Computed values

We ran PET-OMat-S (machine-learned potential) on ZnSiN2 (space group R3m) (remark: without LO-TO splitting) and found that its highest phonon wavenumber at q = 0 (without LO–TO splitting) is 986 cm^-1.